First-principles data

A neutral Se vacancy (site 2 of 5) in Cd8S2Se5Te in Cm (32-atom cell) was studied in DFT-HSE06, where its average nearest-neighbor outward relaxation at the defect site equals -0.235 angstrom and its maximum change in position of a host atom equals 0.794 angstrom.
Neutral P on the N site (P_N) (site 5 of 7) in Al2 Ga6 N7 P1 in P3m1, trigonal (supercell of 48 atoms) was studied in DFT-PBEsol, where its density of states N(E) averaged over approximately EF ± 0.4 eV equals 0.064 states/eV per atom.
Within MACE-MPA-0 (machine-learned potential), Ag1 C2 K1 in P4/mmm, tetragonal is found to have a cell volume per atom of 24.9 Å^3/atom.
Within PET-OMat-S (machine-learned potential), Co1 Cu3 Ni2 Rh1 in P2_1/m, monoclinic is found to have a transverse acoustic velocity vT in polycrystalline form of 2.774 km s⁻¹ and a Debye temperature from elastic wave velocities of 405.1 K.
As1 Ge1 P1 Zn1 in Cc, monoclinic was studied in WC, where its hole effective mass mh* harmonically averaged over directions equals 0.117 mₑ.
The (11-20) surface of Ti2VC in P63/mmc (7.3 Å film) was studied in vdW-DF3-opt2, where its computed band gap equals 0.00 eV.
The neutral H interstitial (H_i) in ordered W1.5Mo0.5C in P2/m, monoclinic (supercell size: 36 atoms, reference: pure elements) was studied in DFT (LDA) (remark: doubtful: it includes the strain energy of another functional's geometry), where its defect formation energy equals -0.09 eV.
Ag3In4Sn in P3m1 was studied in DFT-PBEsol (remark: doubtful), where its density of states N(E) averaged over approximately EF ± 0.4 eV equals 0.369 states/eV per atom.
The (001) surface of WCr2 in I4/mmm (8.8 Å film) was studied in DFT-r2SCAN (remark: doubtful), where its E_surf equals 2.66 J/m2.
An Ag-on-Ni substitution (Ag_Ni) (next to 4 Fe, 4 Ni and 4 Zn) in Fe1 Ni4 Zn3 in P4/mmm, tetragonal (dopant: Ag, 25%) was studied in PBEsol+DMFT, where its largest lasting magnetic moment of any d shell in the paramagnetic regime equals 2.561 μ_B and its largest unscreened (instantaneous) d-shell local moment equals 2.761 μ_B.
Within HSE12+SOC, the (100) surface of Ca1 Cu1 Ge2 Pt1 in I-4m2, tetragonal (4.2 Å thick) is found to have a computed band gap of 0.00 eV.
Within PET-OMat-S (machine-learned potential), Co3 Fe2 Mn1 Pt4 in P2/m, monoclinic is found to have a cell volume per atom of 13.4 Å^3/atom.
Within SOGGA, Rb incorporated on the K sublattice (8-fold site) in K$_2$As$_3$ in Fmmm (1 out of 12) is found to have a computed maximum gap around the Fermi energy of 0.311 eV and a computed E_gap (HOMO-LUMO) of 0.311 eV.
Within PET-MAD-S 1.6 (machine-learned potential), a neutral Ge-on-Al antisite in Ca3AuAl3Ge2 in P31m (27-atom cell, from the pure elements) is found to have a defect formation energy of 0.56 eV.
The (001) surface of Te in Pm-3m (9.5 Å film) was studied in PET-MAD-S 1.6 (machine-learned potential), where its E_surf equals 0.11 J/m2.
The (010) surface of O5 Sc2 Sr2 in C2/m, monoclinic (4.1 Å thick) was studied in BLYP, where its E_vac − E_CBM equals 0.48 eV.
A neutral Ti vacancy defect (Vac_Ti) (next to 5 Al, 7 Cu and 4 Ti) in Al1 Cu1 Ti1 in Amm2, orthorhombic (supercell size: 36 atoms, reference: pure elements) was studied in MACE-MPA-0 (machine-learned potential), where its defect formation energy equals 2.30 eV.
Pt substituting for Ni in L12 MnNi3 in Pm-3m (1 in 24) was studied in DFT-r2SCAN, where its lattice parameter a equals 3.567 angstrom, its average bond length at the dopant site (12 nearest neighbors) equals 2.568 angstrom and its per-atom volume change ΔV/V0 equals 1.631 %.
Within DFT-HSE06, a neutral Ge vacancy defect (Vac_Ge) (site 5 of 5) in Ge4 Si3 in I-4m2, tetragonal (Si-rich limit, 70-atom supercell) (remark: doubtful: it includes the strain energy of another functional's geometry) is found to have a defect formation energy of 3.11 eV.
A Sb-on-Si substitution (Sb_Si) in HP-clinoenstatite magnesium metasilicate (1 in every 12 substituted) was studied in DFT-r2SCAN, where its lattice parameter a equals 9.439 angstrom, its cell length b equals 8.851 angstrom, its unit-cell edge length c equals 5.108 angstrom, its average bond length at the dopant site (4 nearest neighbors) equals 1.975 angstrom and its per-atom volume change ΔV/V0 equals 2.827 %.
Al1 Ga1 In10 P12 in Cm, monoclinic was studied in DFT-PBEsol, where its cell volume per atom equals 24.5 Å^3/atom.
Within DFT (LDA), the (100) surface of Na2CdTiO4 in I-4 (12.7 Å film) is found to have an IP of 6.18 eV.
Within rev-vdW-DF2, the (101) surface of ordered TaW0.8Mo0.2 in P4/mmm, tetragonal (12.6 Å thick) is found to have a density of states N(E) averaged over approximately EF ± 0.2 eV of 0.727 states/eV per atom.
Zr substituting for Ti in CrTi2Ge2 in P4/mbm (1 in 12) was studied in PET-OMAD-S (machine-learned potential), where its substitution energy equals -0.04 eV.
CePd2In8 in C2/m was studied in DFT-r2SCAN, where its E_f equals -0.38 eV/atom.
The (001) surface of Ir1 Zr1 in Cmcm, orthorhombic (4.3 Å thick) was studied in DFT-r2SCAN, where its density of states N(E) averaged over approximately EF ± 0.2 eV equals 0.624 states/eV per atom.
Within rev-vdW-DF2, S1 Se10 Te1 Zr6 in P1, triclinic is found to have a cell volume per atom of 25.5 Å^3/atom.
A Pb-on-Ga substitution (Pb_Ga) in Ga1 N1 O2 Zn2 in Cmc2_1, orthorhombic (1 in every 6 substituted) was studied in DFT-PBEsol (remark: doubtful), where its net μ_spin per cell equals 0.481 μ_B and its largest local magnetic moment (spin contribution) equals 0.087 μ_B.
Within PET-OMat-S (machine-learned potential), Cr1 Mo1 N6 Ta2 W2 in C2/m, monoclinic is found to have a GH of 211.5 GPa, a Hill Young's modulus EH of 526.5 GPa, a maximum phonon frequency at Γ (simulation cell) of 616.9 cm^-1, a Ta2Mo3CrN6–Ta2W3CrN6 mixing energy (C2/m endmembers as reference) of 6.415 meV atom⁻¹, a polycrystalline Poisson's ratio ν (Hill average) of 0.245 and a polycrystalline longitudinal elastic wave velocity vl of 6.893 km s⁻¹.
Within DFT-HSE06, a Cd-on-In substitution (Cd_In) in Al1 C1 In1 Sc2 in P4/mmm, tetragonal (1 in every 6 substituted) is found to have a density of states N(E) averaged over approximately EF ± 0.4 eV of 0.212 states/eV per atom.
Within DFT-r2SCAN, a Mg-on-Hf substitution (Mg_Hf) in cotunnite hafnium dioxide in Pnma, orthorhombic (1 in every 8 substituted) is found to have a substitution energy of 7.56 eV.
Within DFT-r2SCAN, Hf substituting for Ta (next to 4 Ir and 4 Mo) in Ta4Mo3Ir in Pmmm (6.25% Hf) is found to have a density of states N(E) averaged over approximately EF ± 0.4 eV of 0.521 states/eV per atom.